* brookite TiO2 [Pbca], +6.75% shear strain between [010] and [001]: DFT-PBEsol CBM effective mass 1.70 m_e; vs observed: unstrained TiO2 (anatase, I41/amd): electron mass 1 m_e (smallest effective mass, slightly oxygen-deficient)
* C10H12N4O5Te [P1, #1]: TASK (remark: doubtful) CBM effective mass 4.49 m_e
* ordered Cd0.5Hg0.5S [Pna21, #33], ε_biax = +1.5% in the (001) plane: DFT-r2SCAN CBM effective mass 0.09 m_e
* Ba2Mg2Sb3 [C2/m, #12], ε = +1% along [001], all other strain components zero: DFT-r2SCAN (remark: doubtful) CBM effective mass 0.48 m_e
* Pb2H4O2SSe [Pc, #7]: DFT-r2SCAN CBM effective mass 0.66 m_e
* Rb2TeCl4Br2 [I4/mmm, #139], -1.6% [110] uniaxial strain: DFT-HSE06 CBM effective mass 0.56 m_e
* PoBiBr [P3m1, #156], +1% [11-20] uniaxial strain: optB88-vdW CBM effective mass 0.13 m_e
* LiAuH2S2 [Pm], at 12 GPa: optB86b-vdW CBM effective mass 0.30 m_e
* bismuth oxysulfide [Pnnm, #58], ε_biax = +0.5% in the (100) plane: DFT-r2SCAN CBM effective mass 0.22 m_e
* In3Al3P2As4 [P3m1, #156]: DFT-PBEsol CBM effective mass 0.06 m_e
* ordered Rb0.5K0.5CuC2 [P-4m2, #115]: rSCAN CBM effective mass 0.42 m_e
* Cd3Mg3SSe5 [P3m1, #156]: DFT-PBEsol CBM effective mass 0.13 m_e
* MgCdHg4Se2Te4 [C2, #5]: DFT-PBEsol (remark: doubtful: it relaxed to a cell whose proportions differ from the given one's by over 8%) CBM effective mass 0.47 m_e
* BeCd2SSe2 [Cm]: TASK CBM effective mass 0.21 m_e
* Sr4SSe3 [Cmmm]: TM (remark: doubtful) CBM effective mass 0.39 m_e
* ordered Rb0.5K0.5CO [Cmcm, #63], -3% [010] uniaxial strain: DFT-HSE06 CBM effective mass 0.62 m_e
* ordered KCuS0.5Te0.5 [Amm2, #38]: MGGAC CBM effective mass 0.40 m_e
* BeCu2SnTe4 [I-4]: HLE16 CBM effective mass 0.26 m_e
* C6H6N2O2Te [P-1, #2]: rVV10 CBM effective mass 2.11 m_e
* C10H14O4Pt [P-1], -0.5% biaxial strain in the (001) plane: DFT-HSE06 CBM effective mass 2.45 m_e
* α-lithium iodate, ε = +2% along [0001], all other strain components zero: DFT-r2SCAN CBM effective mass 0.76 m_e
* BeHgZn2Se4 [R3m, #160], +1% [0001] uniaxial strain: DFT-PBEsol (remark: doubtful: the gap is so narrow that the bands may be inverted) CBM effective mass 0.06 m_e
* CaSn2S3 [P-3m1, #164]: DFT-r2SCAN CBM effective mass 0.24 m_e
* Ga2Al3BAs6 [Cm], +1.2% biaxial strain in the (010) plane: LAK CBM effective mass 0.20 m_e
* KAlSe2 [I4/mcm], -1.2% biaxial strain in the (001) plane: DFT-PBEsol CBM effective mass 0.21 m_e
* ordered CuI0.75Cl0.25 [P-43m, #215], under biaxial strain of -1.5% in the (001) plane, other dimensions fixed: optB88-vdW CBM effective mass 0.18 m_e
* K2Ge2F4ICl [Pm, #6]: DFT-HSE06 (remark: doubtful) CBM effective mass 0.94 m_e
* Ca3Ga3Si2TaO14 [P321, #150]: DFT-HSE06 CBM effective mass 0.66 m_e
* C4H10N4O2 [P21/c], +1.8% shear strain between [010] and [001]: rVV10 (remark: doubtful) CBM effective mass 2.98 m_e
* C4H4GaI3N2 [P-1, #2], ε_biax = -2.4% in the (010) plane: r2SCAN+D4 (remark: doubtful) CBM effective mass 4.46 m_e
* ordered Hf0.25Ti0.75O2 [Cm, #8], ε_biax = +1% in the (001) plane: DFT-r2SCAN CBM effective mass 0.76 m_e
* BaSn2Te3 [P-3m1, #164]: DFT-r2SCAN CBM effective mass 0.28 m_e